DFT results

Formula  Symmetry  Theory  Result
Lu6Ni2Sn  Immm, orthorhombic  r²SCAN  imaginary part of the interband dielectric function at 3 eV 13; imaginary part of the interband dielectric function at 5 eV 6.1
Ca3Zn2In9  Immm  r²SCAN  imaginary part of the interband dielectric function at 3 eV 13; imaginary part of the interband dielectric function at 5 eV 3.6
Pt5TlSi  P4/mmm, tetragonal  r²SCAN  imaginary part of the interband dielectric function at 0.5 eV 46; imaginary part of the interband dielectric function at 0.75 eV 28; imaginary part of the interband dielectric function at 1 eV 42; imaginary part of the interband dielectric function at 1.25 eV 43; imaginary part of the interband dielectric function at 1.5 eV 28; imaginary part of the interband dielectric function at 2 eV 27
YRuGe2  P2_1/m, monoclinic  r²SCAN  imaginary part of the interband dielectric function at 0.5 eV 33; imaginary part of the interband dielectric function at 0.75 eV 28; imaginary part of the interband dielectric function at 1 eV 22; imaginary part of the interband dielectric function at 1.25 eV 22; imaginary part of the interband dielectric function at 1.5 eV 21; imaginary part of the interband dielectric function at 2 eV 16